ωB97X-D3(BJ) predicts that the reactant complex of the gas-phase protolysis Mo(NH2)3Cl2 + NH3 → Mo(NH2)4Cl + HCl (doublet) has a Mo–Cl distance (bond broken in the reaction) of 2.36 angstrom, a Mayer bond order of the Mo–Cl bond broken in the reaction of 0.96, a H–N distance (bond broken in the reaction) of 1.01 angstrom, a Mayer bond order of the H–N bond broken in the reaction of 0.96, a r_Mo–N (bond formed during the reaction) of 2.36 angstrom and a bond order (Mayer) of the Mo–N bond formed on going from reactants to products of 0.38.
ωB97X-D3(BJ) gives the product complex of the gas-phase abstraction MoCl4 + SiCl3 → MoCl3 + SiCl4 (quartet) a Mo–Cl distance (bond broken in the reaction) of 3.06 angstrom, a Mayer bond order of the Mo–Cl bond broken in the reaction of 0.15, a r_Si–Cl (bond formed during the reaction) of 2.04 angstrom and a bond order (Mayer) of the Si–Cl bond formed on going from reactants to products of 1.13.
ωB97X-D3(BJ) gives the vapor-phase conversion of MoH₂(O)Cl₂ and BH₃ into MoH₃(O)Cl and BH₂Cl by exchange of ligands a length of the reacting Mo–Cl bond in the first reactant of 2.27 angstrom, a Mayer bond order (MBO) of the reactive Mo–Cl bond in the first reactant of 1.02, a Hirshfeld atomic charge on molybdenum in reactant 1 of 0.71 e, a second reactant's reacting B–H bond length of 1.20 angstrom, a Mayer bond order in reactant 2 of the B–H bond involved in the reaction of 0.98 and a Hirshfeld charge of the boron atom in the second reactant of 0.18 e.
ωB97X-D3(BJ) gives the gas-phase protonolysis MoOCl₃ + CH₃CH(CH₃)OH → MoO(CH₃CH(CH₃)O)Cl₂ + HCl a length of the reacting Mo–Cl bond in the first reactant of 2.24 angstrom, a Mayer bond order (MBO) of the reactive Mo–Cl bond in the first reactant of 1.09, a Hirshfeld atomic charge on molybdenum in reactant 1 of 0.76 e, a second reactant's reacting H–O bond length of 0.96 angstrom and a Mayer bond order in reactant 2 of the H–O bond involved in the reaction of 0.98.
ωB97X-D3(BJ) gives the gas-phase reaction MoCl5 + SiH3OH → Mo(OSiH3)Cl4 + HCl (second reactant: a molecular model of a lone silanol, in its smallest model; surface modeled: silica) a length of the reacting Mo–Cl bond in the first reactant of 2.28 angstrom, a Mayer bond order (MBO) of the reactive Mo–Cl bond in the first reactant of 1.13, a Hirshfeld atomic charge on molybdenum in reactant 1 of 0.65 e, a second reactant's reacting H–O bond length of 0.96 angstrom and a Mayer bond order in reactant 2 of the H–O bond involved in the reaction of 0.94.
ωB97X-D3(BJ) gives the reactant complex of the gas-phase protolysis MoCl2F2 + HF → MoClF3 + HCl (triplet) a Mo–Cl distance (bond broken in the reaction) of 2.27 angstrom, a Mayer bond order of the Mo–Cl bond broken in the reaction of 1.01, a H–F distance (bond broken in the reaction) of 0.94 angstrom, a Mayer bond order of the H–F bond broken in the reaction of 0.91, a r_Mo–F (bond formed during the reaction) of 2.38 angstrom and a bond order (Mayer) of the Mo–F bond formed on going from reactants to products of 0.19.